First-principles data

[PBEsol] Mg2ScAl in P4/mmm, tetragonal: E_form = -0.20 eV per atom
[MACE-MPA-0 (machine-learned potential)] Eu2Pd3 in Immm, orthorhombic: E_form = -0.69 eV per atom
[N12] V3IrGeSi3 in R3: E_form = -0.65 eV per atom
[vdW-DF-cx] Al4N3P in Pm, monoclinic (remark: doubtful: it includes the strain energy of another functional's geometry): E_form = -1.08 eV per atom
[mBEEF] Nb4Co4Ga2BiSb in I-4, tetragonal: E_form = -0.37 eV per atom
[optB86b-vdW] PdSb2 in Pnnm, orthorhombic: E_form = -0.32 eV per atom
[PET-OMat-S (machine-learned potential)] Sn2Si8GeC in Cm, monoclinic: E_form = 0.18 eV per atom
[HSE06] Ta3Ni in P4/mmm, tetragonal: E_form = -0.01 eV per atom
[r2SCAN] Pb4SeS2Te in C2/m, monoclinic: E_form = -0.62 eV per atom
[HSE06] In2Al2NSb3 in R3m, rhombohedral: E_form = 0.06 eV per atom
[r2SCAN] SrPd2Ga3 in P6/mmm: E_form = -0.65 eV per atom
[HSE06] Ag2La3In in P4/mmm (remark: doubtful: it includes the strain energy of another functional's geometry): E_form = -0.38 eV per atom
[HSE06] In6SbAs5 in Cm, monoclinic: E_form = -0.19 eV per atom
[PET-OMat-S (machine-learned potential)] Hg2SnGeAs4 in I-4, tetragonal: E_form = 0.02 eV per atom
[PBEsol] Cu2OSe in Cc, monoclinic: E_form = -0.26 eV per atom
[PBEsol] Mg2ZrS3O in Cm, monoclinic: E_form = -1.75 eV per atom
[r2SCAN] NiAg2In4 in R-3m, rhombohedral: E_form = -0.01 eV per atom
[LAK] Hg3SbI3 in Pm, monoclinic (remark: doubtful: it includes the strain energy of another functional's geometry): E_form = -0.27 eV per atom
[HSE06] BeZn5Te6 in P3m1, trigonal: E_form = -0.57 eV per atom
[r2SCAN+SOC] CsHg2 in Imma, orthorhombic (remark: doubtful: it includes the strain energy of another functional's geometry): E_form = -0.31 eV per atom
[HSE06] IrCu3 in Pm-3m, cubic: E_form = 0.16 eV per atom
[r2SCAN-L] Cu2NiIn in P4/mmm, tetragonal: E_form = -0.02 eV per atom
[PBEsol] Cd2PbSiPAs3 in P1, triclinic: E_form = -0.02 eV per atom
[SevenNet-l3i5 (machine-learned potential)] Ba2HfO4 in Pbam: E_form = -3.01 eV per atom
[LDA] Pb3Hg2SSe4 in R3m (remark: doubtful: it includes the strain energy of another functional's geometry): E_form = -0.22 eV per atom
[r2SCAN] BeS in P4_2/mnm, tetragonal: E_form = -1.18 eV per atom; vs measured: BeS (zincblende, F-43m): formation enthalpy -56 kcal/mol (298.15 K, solution calorimetry)
[HSE06] VNb in Cmmm, orthorhombic (remark: doubtful: it includes the strain energy of another functional's geometry): E_form = 0.09 eV per atom
[r2SCAN] LiInSi2O6 in C222, orthorhombic: E_form = -2.60 eV per atom
[LDA] ScSb3Se4Te2 in Cm (remark: doubtful: it includes the strain energy of another functional's geometry): E_form = -0.50 eV per atom
[r2SCAN-L] PtCu2Al in P2/m, monoclinic (remark: doubtful: it includes the strain energy of another functional's geometry): E_form = -0.40 eV per atom
[vdW-DF3-opt1] K2HSI in P2_1/m, monoclinic: E_form = -1.25 eV per atom
[PBEsol] chalcopyrite Ga2AsP in I-42d: E_form = -0.36 eV per atom